HgCsBrI2 (space group P21/m, no. 11), (110) facet, film 10.2 angstroms in thickness | HSE | calculated band gap 3.61 eV
SnPd4Mn2Sb (space group R-3m, no. 166), lead on the antimony site (Pb(Sb)), substituted fraction x = 1/4 | r2SCAN+rVV10 | substitution energy 0.50 eV
Ti2Pd3In (space group P-3m1), Ni substituting for Pd (next to 1 In, 6 Pd and 7 Ti), 1 in 18 | BEEF-vdW | substitution energy 0.29 eV
GaIn3Se4 (space group Cm, no. 8), zinc on the indium site (Zn(In)) (site 3 of 3), substituted fraction x = 1/12 | HSE06+D3(BJ) (remark: doubtful: it includes the strain energy of another functional's geometry) | substitution energy 0.76 eV
SiGe (space group Imm2, no. 44), neutral germanium vacancy (V(Ge)) (next to 3 Ge and 1 Si), 32-atom simulation cell, Ge-rich chemical potentials | rVV10 (remark: doubtful: it includes the strain energy of another functional's geometry) | formation energy 2.11 eV
Hg3SeTe2 (space group I-4m2), (100) surface, 9.1 Å film | rSCAN | ionization energy 5.21 eV
GeSiC3 (space group Imm2) | r²SCAN | calculated band gap 0.00 eV
LaLiC2O6 (space group C2/c, no. 15), chlorine on the oxygen site (Cl(O)) (site 3 of 3), substituted fraction x = 1/24 | M06-SX | calculated widest gap near the Fermi level 3.438 eV | calculated gap between filled and empty levels 3.438 eV | net spin moment of the cell 1 μB | largest spin moment on one atom 0.362 μB
BN (space group F-43m, no. 216), cadmium on the boron site (Cd(B)), substituted fraction x = 1/27 | rSCAN | net spin moment of the cell 1 μB | largest spin moment on one atom 0.128 μB
Co4ZrHf3 (space group R-3m, no. 166), neutral cobalt on the hafnium site (Co(Hf)) (site 2 of 2), 32-atom host supercell | GGA-PBEsol | density of states within about 0.4 eV of the Fermi level 0.885 states/eV per atom | spin polarisation near the Fermi level -2.73 % | net spin moment of the cell 6.075 μB | largest spin moment on one atom 0.759 μB
Al3Nb12Ti (space group Pmmm, no. 47), neutral aluminum on the niobium site (Al(Nb)) (site 4 of 5), 32-atom host supercell, chemical potentials taken from the elemental phases | GGA-PBEsol | formation energy -0.11 eV
CuLaBaO4 (space group I4mm, no. 107), neutral copper vacancy (V(Cu)), 35-atom host supercell | r²SCAN | mean outward shift of the defect site's first shell of neighbours 0.157 Å | largest shift of a host atom 0.314 Å
Sn3TaS4Se4 (space group P2/m, no. 10), iodine on the selenium site (I(Se)) (next to 3 Sn), substituted fraction x = 1/8 | optB88-vdW (remark: doubtful: it includes the strain energy of another functional's geometry) | substitution energy -0.41 eV
Pd3Pt3Ge2Si (space group P-6, no. 174) | GGA-PBEsol | elastic constant C33 207.0 GPa | elastic constant C44 83.85 GPa | Poisson's ratio (Hill average) 0.389
TiWMoAl9 (space group Fmm2), neutral Al vacancy (next to 8 Al, 1 Mo, 1 Ti and 2 W), 36-atom cell | GGA-PBEsol | density of states within about 0.4 eV of the Fermi level 0.278 states/eV per atom
Pb5SSe2Te2 (space group Immm, no. 71), neutral selenium on the lead site (Se(Pb)) (next to 2 S and 4 Te), 30-atom host supercell, chemical potentials taken from the elemental phases | GGA-PBEsol (remark: doubtful: a reported test of magnetic order or of stability may not show what is said of it) | formation energy 1.41 eV
hP12-WB2, tin on the tungsten site (Sn(W)), substituted fraction x = 1/16 | GGA-PBEsol | substitution energy 5.35 eV
SnCu8 (space group I4/mmm, no. 139), (001) facet, film 5.6 angstroms in thickness | r²SCAN | surface energy 1.44 J/m²
AlGa2N3 (space group Cc, no. 9), neutral gallium vacancy (V(Ga)) (site 1 of 2), 36-atom host supercell, chemical potentials taken from the elemental phases | mBEEF (remark: doubtful: it includes the strain energy of another functional's geometry) | formation energy 7.00 eV
InNbO3, neutral In vacancy in a sheet, 30-atom cell | HISS (remark: doubtful: differences from other cells or methods may come from unequal k-meshes, smearings or other settings) | largest spin moment on one atom 0.183 μB
Ni6CrSb (space group P4/mmm, no. 123), neutral chromium vacancy (V(Cr)), 32-atom host supercell | r²SCAN (remark: doubtful: the cells may be in different spin or electronic states, so their differences needn't come from the stated change) | density of states within about 0.4 eV of the Fermi level 0.886 states/eV per atom | spin polarisation near the Fermi level 2.12 % | net spin moment of the cell 16.15 μB
layered LiRhO2 (space group R-3m), (11-20) surface, 6.1 Å film | vdW-DF2 (remark: doubtful: it includes the strain energy of another functional's geometry) | surface energy 1.90 J/m²
zinc-blende HgSe (space group F-43m), Ca substituting for Hg, 1 in 16 | r²SCAN | substitution energy -3.31 eV
Mn2SrF6 (space group C2/m, no. 12) | CHGNet 0.3.0 (machine-learned potential) (remark: not the ground state; without LO-TO splitting) | highest zone-center phonon 370 cm⁻¹